## α-cristobalite SiO$_2$(101) slab with 4.9 Si-H terminations per nm² of surface, reaction Si-H* + MoOCl4 → Si-Cl* + MoHOCl3, 10 Pa gas pressure, 1.63 nm² cell
transition-state theory on r²SCAN+rVV10 results
remark: this method missed its lab check on sticking probabilities
log10(r$_{net}$ / s⁻¹) per site at 150 °C, competing reactions neglected: -8.7
log10(r$_{net}$ / s⁻¹) per site at 250 °C, competing reactions neglected: -7.1
log10(r$_{net}$ / s⁻¹) per site at 350 °C, competing reactions neglected: -6.1
log10(r$_{net}$ / s⁻¹) per site at 450 °C, competing reactions neglected: -5.3

## clean molybdenum (110) surface, reaction Ru(tmm)(CO)3 → Ru(tmm)(CO)3* (between the inhibitors; Ru(tmm)(CO)3 = tricarbonyl(trimethylenemethane)ruthenium) at a full inhibitor layer of bis(dimethylamino)dimethylsilane (bound by SiMe2(NMe2)2 → SiC6H17N2* + ½ H2; 2.0 per nm²), 10 Pa gas pressure, 1.54 nm² cell
transition-state theory on optB88-vdW//r²SCAN+rVV10 results
remark: not checked against measurements; from a constrained structure, not a true saddle; the inhibitors move aside, over an unknown barrier; the top may be a constrained point on the way into the layer; with estimated vibrations
log10(r$_{net}$ / s⁻¹) per site at 150 °C, competing reactions neglected: 3.9
log10(r$_{net}$ / s⁻¹) per site at 250 °C, competing reactions neglected: 2.9
log10(r$_{net}$ / s⁻¹) per site at 350 °C, competing reactions neglected: 2.1

## a-Si$_3$N$_4$ surface bearing 4.3 NH$_2$ groups and 4.3 NH groups per nm², reaction [C2H3O2]* + Mo(MeCp)(CO)2(NO) → [C2H3O2]Mo(MeCp)(CO)(NO)* + CO (Mo(MeCp)(CO)2(NO) = dicarbonyl(methylcyclopentadienyl)(nitrosyl)molybdenum) at a full inhibitor layer of acetic acid (bound by AcOH + NH2* → C2H3O2* + NH3; 4.3 per nm²), less one molecule per cell,, 10 Pa gas pressure, 1.16 nm² cell
transition-state theory on ωB97M-V//r²SCAN+rVV10 results
remark: not checked against measurements; its edge-sharing tetrahedra may be unusually reactive; one patch of a glass that a learned potential made; the slab has a lower form; with estimated vibrations
log10(r$_{net}$ / s⁻¹) per site at 150 °C, competing reactions neglected: -9.3
log10(r$_{net}$ / s⁻¹) per site at 250 °C, competing reactions neglected: -7.7
log10(r$_{net}$ / s⁻¹) per site at 350 °C, competing reactions neglected: -6.6

## amorphous HfO2 with 6.7 OH per nm², reaction O-H* + Hf(NMe2)4 → O-Hf(NMe2)3* + HNMe2 (Hf(NMe2)4 = tetrakis(dimethylamido)hafnium) at a full inhibitor layer of CF3COOH (bound by CF3COOH + OH* → C2O2F3* + H2O; 4.2 per nm²), less one molecule per cell,, 1.19 nm² cell, gas at 10 Pa
transition-state theory on optB88-vdW//r²SCAN+rVV10 results
remark: not checked against measurements; from a constrained structure, not a true saddle; one patch of a glass that a learned potential made; with estimated vibrations
log10(r$_{net}$ / s⁻¹) per site at 150 °C, competing reactions neglected: 1.1
log10(r$_{net}$ / s⁻¹) per site at 250 °C, competing reactions neglected: -0.1
log10(r$_{net}$ / s⁻¹) per site at 350 °C, competing reactions neglected: -1.0

## clean tungsten (110) surface, reaction [C2H3O2]* + Mo(MeCp)(CO)2(NO) → [C2H3O2]Mo(MeCp)(CO)(NO)* + CO (Mo(MeCp)(CO)2(NO) = dicarbonyl(methylcyclopentadienyl)(nitrosyl)molybdenum) at a full inhibitor layer of acetic acid (bound by AcOH → C2H3O2* + ½ H2; 7.4 per nm²), less one molecule per cell,, 10 Pa gas pressure, 1.48 nm² cell
transition-state theory on optB88-vdW//r²SCAN+rVV10 results
remark: not checked against measurements; an unconfirmed saddle; with estimated vibrations
log10(r$_{net}$ / s⁻¹) per site at 150 °C, competing reactions neglected: -24.1
log10(r$_{net}$ / s⁻¹) per site at 250 °C, competing reactions neglected: -20.5
log10(r$_{net}$ / s⁻¹) per site at 350 °C, competing reactions neglected: -18.0

## amorphous Al$_2$O$_3$ surface with an OH density of 7.2 nm⁻², reaction [C2H5S]* + MoO2Cl2 → Cl* + [C2H5S]MoO2Cl at a full inhibitor layer of ethanethiol (bound by EtSH + OH* → C2H5S* + H2O; 4.5 per nm²), less one molecule per cell,, 10 Pa gas pressure, 1.11 nm² cell
transition-state theory on rev-vdW-DF2//r²SCAN+rVV10 results
remark: not checked against measurements; one patch of a glass that a learned potential made; the slab has a lower form; with estimated vibrations
log10(r$_{net}$ / s⁻¹) per site at 250 °C, competing reactions neglected: 1.7
log10(r$_{net}$ / s⁻¹) per site at 400 °C, competing reactions neglected: 0.9
log10(r$_{net}$ / s⁻¹) per site at 550 °C, competing reactions neglected: 0.4

## clean ruthenium (0001) surface, reaction HfCp(NMe2)3 → Hf(C5H5)(NMe2)2* + NMe2* (HfCp(NMe2)3 = (cyclopentadienyl)tris(dimethylamido)hafnium) at a full inhibitor layer of benzaldehyde (bound by benzaldehyde → C7H5O* + ½ H2; 2.5 per nm²), less one molecule per cell,, 10 Pa gas pressure, 1.57 nm² cell
transition-state theory on rev-vdW-DF2//r²SCAN+rVV10 results
remark: not checked against measurements; the product can fall back, so it assumes a further step that takes 1 s; with estimated vibrations
log10(r$_{net}$ / s⁻¹) per site at 150 °C, competing reactions neglected: -24.6
log10(r$_{net}$ / s⁻¹) per site at 250 °C, competing reactions neglected: -23.8
log10(r$_{net}$ / s⁻¹) per site at 350 °C, competing reactions neglected: -23.2

## amorphous WO3 with 4.1 OH per nm² (a model of tungsten's native oxide), reaction O-H* + Ru(dmbd)(CO)3 → O-Ru(CO)3(dmbd·H)* (Ru(dmbd)(CO)3 = tricarbonyl(2,3-dimethylbutadiene)ruthenium), 1.46 nm² cell, gas at 10 Pa
transition-state theory on HSE06-D3(BJ)//r²SCAN+rVV10 results
remark: r2SCAN+rVV10 missed its lab check on sticking probabilities; a lower path may exist; one patch of a glass that a learned potential made; the product can fall back, so it assumes a further step that takes 1 s
log10(r$_{net}$ / s⁻¹) per site at 150 °C, competing reactions neglected: -6.5
log10(r$_{net}$ / s⁻¹) per site at 250 °C, competing reactions neglected: -8.2
log10(r$_{net}$ / s⁻¹) per site at 350 °C, competing reactions neglected: -9.3
log10(r$_{net}$ / s⁻¹) per site at 450 °C, competing reactions neglected: -10.1

## Si(100)-(2×1):H with one H per dimer atom, reaction Si-H* + BCl3 → Si-Cl* + BHCl2, 10 Pa gas pressure, 1.18 nm² cell
transition-state theory on r²SCAN+rVV10 results
remark: this method missed its lab check on sticking probabilities
log10(r$_{net}$ / s⁻¹) per site at 150 °C, competing reactions neglected: -5.1
log10(r$_{net}$ / s⁻¹) per site at 250 °C, competing reactions neglected: -4.0
log10(r$_{net}$ / s⁻¹) per site at 350 °C, competing reactions neglected: -3.3
log10(r$_{net}$ / s⁻¹) per site at 450 °C, competing reactions neglected: -2.8

## bare TiN(100), reaction Mo(MeCp)(CO)2(NO) → O* + C8H7MoNO2* (Mo(MeCp)(CO)2(NO) = dicarbonyl(methylcyclopentadienyl)(nitrosyl)molybdenum) at a full inhibitor layer of bis(dimethylamino)dimethylsilane (bound by SiMe2(NMe2)2 → SiC4H12N* + C2H6N*; 1.1 per nm²), 1.78 nm² cell, gas at 10 Pa
transition-state theory on r²SCAN+rVV10 results
remark: not checked against measurements; from a constrained structure, not a true saddle; its electronic state is in doubt; the rate leaves out the wait in a deeper state, so may be far too fast; the top may be a constrained point on the way into the layer; with estimated vibrations
log10(r$_{net}$ / s⁻¹) per site at 150 °C, competing reactions neglected: 0.7
log10(r$_{net}$ / s⁻¹) per site at 250 °C, competing reactions neglected: 1.1
log10(r$_{net}$ / s⁻¹) per site at 350 °C, competing reactions neglected: 0.5

## 2×1 reconstruction of the Si$_{0.5}$Ge$_{0.5}$ (100) surface terminated with one hydrogen per dimerized atom, reaction Ge-H* + GeH4 → Ge-GeH3* + H2, 10 Pa gas pressure, 1.22 nm² cell
transition-state theory on r²SCAN+rVV10 results
remark: this method missed its lab check on sticking probabilities; one random arrangement of the alloy
log10(r$_{net}$ / s⁻¹) per site at 150 °C, competing reactions neglected: -20.1
log10(r$_{net}$ / s⁻¹) per site at 250 °C, competing reactions neglected: -15.8
log10(r$_{net}$ / s⁻¹) per site at 350 °C, competing reactions neglected: -12.9
log10(r$_{net}$ / s⁻¹) per site at 450 °C, competing reactions neglected: -10.7

## Cu2O(100) with 5.6 bridging OH per nm² (a model of copper's native oxide), reaction [C2H5O]* + Hf(NMe2)4 → NMe2* + [C2H5O]Hf(NMe2)3 (Hf(NMe2)4 = tetrakis(dimethylamido)hafnium) at a full inhibitor layer of ethanol (bound by EtOH + OH* → C2H5O* + H2O; 5.6 per nm²), less one molecule per cell,, 1.43 nm² cell, gas at 10 Pa
transition-state theory on optB88-vdW//r²SCAN+rVV10 results
remark: not checked against measurements; from a constrained structure, not a true saddle; in the adsorbed product the ligand only bridges to the surface; other bonds change too; with estimated vibrations
log10(r$_{net}$ / s⁻¹) per site at 150 °C, competing reactions neglected: -29.0
log10(r$_{net}$ / s⁻¹) per site at 250 °C, competing reactions neglected: -24.7
log10(r$_{net}$ / s⁻¹) per site at 350 °C, competing reactions neglected: -21.8